{"compound": "SnSi3Ge4", "space_group": "P-43m", "system": "neutral Sn-site vacancy, supercell of 32 atoms", "method": "BLYP", "theoretical HOMO-LUMO gap [eV]": 0.000}